Computed values

PBEsol gives YScO$_3$ with the perovskite structure (stress-free, space group Pnma, pseudocubic axes a ≤ b ≤ c, single domain at 0 K and fixed strain) a smallest principal value of the zero-frequency dielectric tensor of 22.2, a principal static dielectric constant ε$_2$ (ε$_1$ ≤ ε$_2$ ≤ ε$_3$) of 25.6 and a highest principal value of the static permittivity tensor of 34.3.
r2SCAN+rVV10 with PBEsol's Born charges and ε∞ predicts that rutile TiO2 with 1 Ca for Ti and 2 Ta for Ti in 8 formula units (lowest arrangement found, stress-free, space group Cm, the ideal rutile cell's axes a ≤ b, single domain at 0 K and fixed strain) (remark: this method missed its lab check; the cell is polar, so this may be a frozen ferroelectric's response; undoped rutile TiO2 comes out much too soft) has a smallest principal value of the zero-frequency dielectric tensor of 61.2, a principal static dielectric constant ε$_2$ (ε$_1$ ≤ ε$_2$ ≤ ε$_3$) of 109 and a highest principal value of the static permittivity tensor of 116.
LDA predicts that MgO in the rock-salt structure with Be occupying 1 of the 16 Mg sites in the cell ((001) film clamped to the lattice of TiN, space group Cm, pseudocubic axes a ≤ b, single domain at 0 K and fixed strain) (remark: the same calculation in r2SCAN+rVV10 missed its lab check; r2SCAN+rVV10 misses the rise in permittivity seen in real (Be,Mg)O films) has a smallest principal value of the zero-frequency dielectric tensor of 9.40, a principal static dielectric constant ε$_2$ (ε$_1$ ≤ ε$_2$ ≤ ε$_3$) of 10.2 and a highest principal value of the static permittivity tensor of 10.7.
LDA predicts that a (001)-stacked superlattice of perovskite-structured SrTiO$_3$ and SrZrO$_3$ (1 and 1 cation planes in turn, stress-free, space group Pc, pseudocubic axes a ≤ b, single domain at 0 K and fixed strain) (remark: the same calculation in r2SCAN+rVV10 missed its lab check; the cell is polar, so this may be a frozen ferroelectric's response; its symmetry isn't settled; omits the quantum motion that keeps real SrTiO3 non-polar) has a smallest principal value of the zero-frequency dielectric tensor of 41.5, a principal static dielectric constant ε$_2$ (ε$_1$ ≤ ε$_2$ ≤ ε$_3$) of 60.6 and a lower bound on the highest principal static permittivity of 55.
LDA gives TiO$_2$:Lu,F (rutile, 1 Lu_Ti + 1 F_O in 8 f.u.) (lowest arrangement found, stress-free, space group Imm2, the ideal rutile cell's axes a ≤ b, single domain at 0 K and fixed strain) (remark: the same calculation in r2SCAN+rVV10 missed its lab check; undoped rutile TiO2 comes out much too soft) a smallest principal value of the zero-frequency dielectric tensor of 76.5, a principal static dielectric constant ε$_2$ (ε$_1$ ≤ ε$_2$ ≤ ε$_3$) of 80.2 and a highest principal value of the static permittivity tensor of 101.
r2SCAN+rVV10 with PBEsol's Born charges and ε∞ predicts that rutile TiO2 with 3 Ga for Ti and 3 Ta for Ti in 8 formula units (one quasi-random cell, stress-free, space group Imm2, the ideal rutile cell's axes a ≤ b, single domain at 0 K and fixed strain) (remark: this method missed its lab check; undoped rutile TiO2 comes out much too soft) has a smallest principal value of the zero-frequency dielectric tensor of 31.3, a principal static dielectric constant ε$_2$ (ε$_1$ ≤ ε$_2$ ≤ ε$_3$) of 45.9 and a highest principal value of the static permittivity tensor of 62.1.
r2SCAN+rVV10 with PBEsol's Born charges and ε∞ gives TiO$_2$:In,F (rutile, 2 In_Ti + 2 F_O in 8 f.u.) (lowest arrangement found, stress-free, space group Amm2, the ideal rutile cell's axes a ≤ b, single domain at 0 K and fixed strain) (remark: this method missed its lab check; undoped rutile TiO2 comes out much too soft) a smallest principal value of the zero-frequency dielectric tensor of 19.7, a principal static dielectric constant ε$_2$ (ε$_1$ ≤ ε$_2$ ≤ ε$_3$) of 39.1 and a highest principal value of the static permittivity tensor of 101.
PBEsol predicts that the rutile polymorph of TiO$_2$ ((111) film strained 50% of the way to the lattice of MoO2, space group C2/c, the ideal rutile cell's axes a ≤ b, single domain at 0 K and fixed strain) (remark: the same calculation in r2SCAN+rVV10 missed its lab check; undoped rutile TiO2 comes out much too soft) has a smallest principal value of the zero-frequency dielectric tensor of 103, a principal static dielectric constant ε$_2$ (ε$_1$ ≤ ε$_2$ ≤ ε$_3$) of 149 and a highest principal value of the static permittivity tensor of 344.
PBEsol predicts that rutile TiO2 ((111) film strained 50% of the way to the lattice of IrO2, space group C2/m, the ideal rutile cell's axes a ≤ b, single domain at 0 K and fixed strain) (remark: the same calculation in r2SCAN+rVV10 missed its lab check; undoped rutile TiO2 comes out much too soft) has a smallest principal value of the zero-frequency dielectric tensor of 135, a principal static dielectric constant ε$_2$ (ε$_1$ ≤ ε$_2$ ≤ ε$_3$) of 193 and a highest principal value of the static permittivity tensor of 650.
LDA gives TbScO$_3$ with the perovskite structure (stress-free, space group Pnma, pseudocubic axes a ≤ b ≤ c, single domain at 0 K and fixed strain) a smallest principal value of the zero-frequency dielectric tensor of 21.1, a principal static dielectric constant ε$_2$ (ε$_1$ ≤ ε$_2$ ≤ ε$_3$) of 24.6 and a highest principal value of the static permittivity tensor of 27.1.
LDA gives SrHfO$_3$ (perovskite, 8 f.u.) with Al-for-Hf substitution (×1) and interstitial H (×1) (lowest arrangement found, stress-free, space group P1, pseudocubic axes a ≤ b ≤ c, single domain at 0 K and fixed strain) (remark: the same calculation in r2SCAN+rVV10 missed its lab check; the cell is polar, so this may be a frozen ferroelectric's response) a smallest principal value of the zero-frequency dielectric tensor of 23.2, a principal static dielectric constant ε$_2$ (ε$_1$ ≤ ε$_2$ ≤ ε$_3$) of 25.7 and a highest principal value of the static permittivity tensor of 45.5.
LDA predicts that TiO$_2$:Sr (rutile, 1 Sr_Ti + 1 V_O in 8 f.u.) (lowest arrangement found, stress-free, space group Cm, the ideal rutile cell's axes a ≤ b, single domain at 0 K and fixed strain) (remark: the same calculation in r2SCAN+rVV10 missed its lab check; a very soft mode makes the permittivity uncertain along one axis; the cell is polar, so this may be a frozen ferroelectric's response; its symmetry isn't settled; undoped rutile TiO2 comes out much too soft) has a smallest principal value of the zero-frequency dielectric tensor of 11.5, a principal static dielectric constant ε$_2$ (ε$_1$ ≤ ε$_2$ ≤ ε$_3$) of 26.6 and a lower bound on the highest principal static permittivity of 41.
r2SCAN+rVV10 with PBEsol's Born charges and ε∞ predicts that TiO$_2$ in the rutile structure with Ti partially replaced by Zn and Ta (2 and 4, respectively, in 12 formula units) (lowest arrangement found, stress-free, space group Cmm2, the ideal rutile cell's axes a ≤ b, single domain at 0 K and fixed strain) (remark: this method missed its lab check; undoped rutile TiO2 comes out much too soft) has a smallest principal value of the zero-frequency dielectric tensor of 51.4, a principal static dielectric constant ε$_2$ (ε$_1$ ≤ ε$_2$ ≤ ε$_3$) of 53.0 and a highest principal value of the static permittivity tensor of 106.
PBEsol gives La-substituted anatase TiO$_2$ with 2 La on the Ti sublattice and 1 vacancy on the O sublattice per 8 f.u. (lowest arrangement found, stress-free, space group P1, the ideal anatase cell's axes a ≤ b, single domain at 0 K and fixed strain) (remark: the same calculation in r2SCAN+rVV10 missed its lab check; the anatase cell is probably only metastable; the anatase cell is partly reconstructed) a smallest principal value of the zero-frequency dielectric tensor of 15.1, a principal static dielectric constant ε$_2$ (ε$_1$ ≤ ε$_2$ ≤ ε$_3$) of 17.4 and a highest principal value of the static permittivity tensor of 27.7.
PBEsol predicts that rutile TiO$_2$ with 1 Ti replaced by Y and 1 interstitial lithium in a supercell of 8 formula units (lowest arrangement found, stress-free, space group P1, the ideal rutile cell's axes a ≤ b, single domain at 0 K and fixed strain) (remark: the same calculation in r2SCAN+rVV10 missed its lab check; the cell is polar, so this may be a frozen ferroelectric's response; undoped rutile TiO2 comes out much too soft) has a smallest principal value of the zero-frequency dielectric tensor of 19.4, a principal static dielectric constant ε$_2$ (ε$_1$ ≤ ε$_2$ ≤ ε$_3$) of 66.8 and a highest principal value of the static permittivity tensor of 73.4.
LDA predicts that perovskite SrTiO3 with 1 Hf for Ti in 4 formula units ((001) film at +1% biaxial strain, space group P1, pseudocubic axes a ≤ b, single domain at 0 K and fixed strain) (remark: the same calculation in r2SCAN+rVV10 missed its lab check; for one orientation of the dopants; the cell is polar, so this may be a frozen ferroelectric's response; omits the quantum motion that keeps real SrTiO3 non-polar) has a smallest principal value of the zero-frequency dielectric tensor of 64.7, a principal static dielectric constant ε$_2$ (ε$_1$ ≤ ε$_2$ ≤ ε$_3$) of 68.7 and a highest principal value of the static permittivity tensor of 80.7.